{"formula": "cubic In₄SbBi₃", "sg": "P4̄3m", "xc": "rSCAN", "atomic volume [Å³ per atom]": 37.9}
{"formula": "trigonal Mg₂Cd₄S₃Se₃", "sg": "P3m1", "xc": "DFT-PBEsol", "calculated minimum direct energy gap [eV]": 1.033}
{"formula": "ZrTi2Pt3Si3", "sg": "P3m1", "case": "-2% biaxial strain in the (0001) plane", "xc": "hybrid DFT (HSE06)", "calculated E_g [eV]": 1.68}
{"formula": "orthorhombic InGa₃N₄", "sg": "Pmm2", "case": "16 GPa", "xc": "GFN1-xTB (tight binding)", "atomic volume [Å³ per atom]": 12.2}